Computed values

the In2MgRh3(010) surface in Cmmm (slab thickness = 13.4 Å) was studied in r2SCAN, where its E_surf equals 1.61 J/m^2. the AuNiSn6(110) surface in C2/m (slab thickness = 9.9 Å) was studied in optPBE-vdW (remark: doubtful: it includes the strain energy of another functional's geometry), where its E_surf equals 0.59 J/m^2. Within r2SCAN+SOC, the CHfNZr(100) surface in I-4m2 (slab thickness = 9.2 Å) (remark: doubtful: it includes the strain energy of another functional's geometry) is found to have an E_surf of 1.61 J/m^2. Within PBEsol, the (101) surface of Ti2TaSi2 in P4/mbm (9.0 Å film) is found to have an E_surf of 2.76 J/m^2.